DFT results

According to revTPSS, SrMg4Pd [Pmma] has a density of 3.27 g/cm³ and a states at Fermi level of 0.55 per eV per atom.
According to r2SCAN, O7 Pd1 Sm4 [P-1] has a density of 7.89 g/cm³ and an energy above competing phases of 7 meV/atom.
At the r2SCAN level, TiV2N [I4/mmm] shows a density of 5.78 g/cm³, an energy above competing phases of -5 meV/atom, a cohesive energy of 5.72 eV/atom and a states at Fermi level of 0.62 per eV per atom.
At the r2SCAN level, YScMn3FeGe4 [Pmm2] shows a density of 6.27 g/cm³, an energy above competing phases of 33 meV/atom, a cohesive energy of 4.29 eV/atom and a states at Fermi level of 0.52 per eV per atom.
At the vdW-DF-cx level, AlGeTe [No. 166] shows a density of 4.50 g/cm³ and an energy above competing phases of -28 meV/atom.
According to r2SCAN+rVV10, ordered GeTe$_{0.2}$Se$_{0.8}$ [No. 12] (spin-paired calculation) has a density of 5.39 g/cm³ and a cohesive energy of 3.56 eV/atom.
At the r2SCAN+rVV10 level, GaPdCu$_{2}$ [No. 123] shows a density of 9.80 g/cm³, an energy above competing phases of 41 meV/atom, a cohesive energy of 4.23 eV/atom and a states at Fermi level of 0.43 per eV per atom.
According to r2SCAN+rVV10, ordered InTe$_{0.5}$S$_{2.5}$ [No. 1] has a density of 3.89 g/cm³, an energy above competing phases of 114 meV/atom and a cohesive energy of 3.27 eV/atom.
According to r2SCAN+rVV10, Sb2TeSe2 [R-3m] (no spin) has a density of 6.04 g/cm³ and a cohesive energy of 2.93 eV/atom.
At the r2SCAN level, InCu$_{6}$Ge [No. 25] shows a density of 9.01 g/cm³, an energy above competing phases of 30 meV/atom, a cohesive energy of 3.69 eV/atom and a states at Fermi level of 0.29 per eV per atom.
According to r2SCAN, TiGaSbO$_{6}$ [No. 102] has a density of 5.81 g/cm³, an energy above competing phases of 12 meV/atom and a cohesive energy of 5.31 eV/atom.
At the r2SCAN level, MgNb3O8 [Cm] shows a density of 4.48 g/cm³, an energy above competing phases of 56 meV/atom and a cohesive energy of 6.53 eV/atom.
According to r2SCAN, Nb$_{2}$B$_{3}$ [No. 63] has a density of 7.18 g/cm³, an energy above competing phases of -7 meV/atom, a cohesive energy of 7.08 eV/atom and a states at Fermi level of 0.27 per eV per atom.
At the PBEsol level, Ti$_{3}$CSe [No. 63] shows a density of 5.81 g/cm³, an energy above competing phases of -34 meV/atom and a states at Fermi level of 0.51 per eV per atom.
According to r2SCAN, Sr3SmRhO6 [R-3c] has a density of 6.38 g/cm³ and an energy above competing phases of -42 meV/atom.
According to r2SCAN, Zr$_{23}$S$_{32}$ [No. 1] has a density of 4.65 g/cm³, an energy above competing phases of 58 meV/atom, a cohesive energy of 5.91 eV/atom and a states at Fermi level of 0.29 per eV per atom.
According to r2SCAN+rVV10, NiAg$_{2}$O$_{2}$ [No. 12] has a density of 8.65 g/cm³, an energy above competing phases of 26 meV/atom, a cohesive energy of 4.04 eV/atom and a states at Fermi level of 0.32 per eV per atom.
According to PBEsol, Zn$_{3}$NiSr$_{4}$ [No. 25] has a density of 4.40 g/cm³, an energy above competing phases of 31 meV/atom and a states at Fermi level of 0.65 per eV per atom.
According to r2SCAN+rVV10, Co$_{2}$SbTe [No. 187] has a density of 8.48 g/cm³, an energy above competing phases of 116 meV/atom, a cohesive energy of 3.86 eV/atom and a states at Fermi level of 0.52 per eV per atom.
At the r2SCAN level, NiGaSi [F-43m] shows a density of 6.26 g/cm³, an energy above competing phases of 24 meV/atom, a cohesive energy of 4.40 eV/atom and a states at Fermi level of 0.30 per eV per atom.
At the r2SCAN level, Ca2ZrO3 [Immm] shows a density of 4.73 g/cm³, an energy above competing phases of 222 meV/atom, a cohesive energy of 5.96 eV/atom and a states at Fermi level of 0.29 per eV per atom.
According to r2SCAN+rVV10, rock-salt KCl [Fm-3m] has a density of 2.04 g/cm³, an energy above competing phases of -344 meV/atom and a cohesive energy of 3.41 eV/atom. When it is measured, the density is 1.988 g/cm³ (sylvite, 298 K) and the cohesive energy is 3.21 eV per atom.
According to r2SCAN+rVV10, PbSbO$_{2}$Cl [No. 63] has a density of 7.07 g/cm³, an energy above competing phases of -67 meV/atom and a cohesive energy of 4.06 eV/atom. In experiments on it, the density is 7.06 g/cm³ (nadorite, single crystal, calculated from X-ray cell).
According to r2SCAN, In$_{2}$Rh$_{3}$Hf$_{2}$ [No. 166] has a density of 11.45 g/cm³, an energy above competing phases of -2 meV/atom, a cohesive energy of 5.64 eV/atom and a states at Fermi level of 0.26 per eV per atom.
At the r2SCAN level, Ta2Se [C2/m] shows a density of 13.20 g/cm³, an energy above competing phases of 47 meV/atom, a cohesive energy of 6.63 eV/atom and a states at Fermi level of 0.50 per eV per atom.
At the r2SCAN+rVV10 level, Zn$_{2}$CdTe$_{2}$Se [No. 36] shows a density of 5.68 g/cm³, an energy above competing phases of 24 meV/atom and a cohesive energy of 2.65 eV/atom.
At the r2SCAN level, ordered In$_{0.5}$Al$_{0.5}$N [No. 26] shows a density of 5.52 g/cm³, an energy above competing phases of 39 meV/atom and a cohesive energy of 4.72 eV/atom.
According to r2SCAN, PdNb$_{2}$Ta [No. 65] has a density of 11.48 g/cm³, an energy above competing phases of 27 meV/atom, a cohesive energy of 6.41 eV/atom and a states at Fermi level of 0.81 per eV per atom.
According to r2SCAN, ε-oxovanadium(V) phosphate [No. 9] has a density of 3.29 g/cm³, an energy above competing phases of -72 meV/atom and a cohesive energy of 5.59 eV/atom.
According to PBEsol, Ta$_{3}$Li$_{2}$N$_{5}$ [No. 12] has a density of 10.64 g/cm³, an energy above competing phases of 6 meV/atom and a states at Fermi level of 0.16 per eV per atom.
At the r2SCAN level, europium monosilicide [No. 63] shows a density of 5.99 g/cm³, an energy above competing phases of -40 meV/atom, a cohesive energy of 4.10 eV/atom and a states at Fermi level of 0.82 per eV per atom. As measured, it has a density of 5.693 g/cm³ (X-ray).
At the r2SCAN level, monoclinic lithium metastannate [No. 15] shows a density of 5.03 g/cm³, an energy above competing phases of -45 meV/atom and a cohesive energy of 4.55 eV/atom. Measurements on it find a density of 4.98 g/cm³ (β, single crystal, X-ray density, X-ray diffraction).